DFT results

* α-cristobalite SiO2(101) with 4.9 single silanols per nm², band of the bend of OH bonded to Si (mixed with the Si-O stretch of OH bonded to Si; motion of the slab's own bonds; 4 modes per cell) at the reacting site before the step O-H* + HfCp2Cl2 → O-Hf(C5H5)2Cl* + HCl, 1.6 nm² cell: rev-vdW-DF2 (remark: such values missed their lab check in r2SCAN+rVV10) harmonic freq. (intensity-weighted avg.) 977 cm-1